SrNd3Te4 [Pm-3m], anion: Te by r²SCAN → hydrolysis reaction energy ΔE for H2Te generation -0.04 eV per H₂O